Calculated properties

WC gives ordered Hf0.5Ti0.5WMo (Imm2) (under biaxial strain of -1% in the (001) plane) a mean atomic volume of 17.2 Å3/atom.

GGA-PBE predicts that manganese metal (Mn) (Im-3m) (remark: not the ground state) has a magnetic moment of 0.88 μ_B/atom.

HSE06 predicts that YOBiS2 (P4/nmm) (remark: doubtful: the k-points may have missed a band edge, or a crossing of bands) has a calculated Eg of 1.22 eV.

GGA-PBE gives W5Co3Pt2 (P4/mmm) a unit-cell edge length a of 2.699 Å, a cell length c of 19.38 Å, a crystal density of 17.48 g cm⁻³, a mean nearest-neighbour distance of 2.642 Å, a min. Co–1NN distance of 2.599 Å and a distance from cobalt to the furthest atom in its first coordination sphere of 2.699 Å.

GW (G0W0@PBEsol) predicts that ordered In0.25Ga0.75Te (P3m1) (remark: doubtful: the step to a band edge, which was taken from another method's bands, may not hold here) has a calculated Eg of 0.60 eV.

PBE+U gives CsCuVF6 (C2/c) a magnetic moment of 0.00 μ_B/atom.

PW91 predicts that Li2In (Cmcm) has a calculated Eg of 0.00 eV.

GGA-PBE predicts that magnesium aluminum oxide (MgAl2O4) (Imma) ((010) in-plane biaxial strain of +2.4%, no out-of-plane cell relaxation) has a lowest zone-center optical phonon frequency (negative if imaginary) of 209.7 cm^-1.

HSE06@PBE predicts that cristobalite-like boron orthophosphate (uniaxially strained by +1% along [100]) has a calculated direct gap Eg,dir of 9.714 eV.

HSE06@PBE gives LaYBr3Cl3 (P-6) (under biaxial strain of +2.25% in the (0001) plane) a calculated direct gap Eg,dir of 5.531 eV.

PET-OMat-S (machine-learned potential) gives Ni2TaSi (P4mm) a lowest zone-center optical phonon frequency (negative if imaginary) of 111.9 cm^-1.

GGA-PBEsol gives Cu2ScAlO4 (P-3m1) a B0 of 160 GPa.

LDA gives ordered Mg0.5Zn0.5O (P-6m2) (under biaxial strain of -1% in the (10-10) plane) a strain energy of 1.462 meV/atom and a direction-averaged in-plane stress σip (positive for tension) of -1.803 GPa.

r²SCAN predicts that CaCo2O4 (Pnma) (-1% uniaxial strain along [100]) has an effective mass of electrons of 1.83 m0.

GGA-PBEsol gives ZrTaTi2Si4 (Pmmm) a unit-cell edge length a of 3.650 Å, a lattice parameter b of 4.433 Å, a cell length c of 7.586 Å, a crystal density of 6.496 g cm⁻³, a mean nearest-neighbour distance of 2.616 Å and a min. Zr–1NN distance of 2.665 Å.

GGA-PBE predicts that magnesium metagermanate (MgGeO3) (I4/mcm) (at 7.5 GPa) (remark: doubtful) has a directional harmonic mean hole mass ⟨1/mh*⟩⁻¹ of 2.030 m0.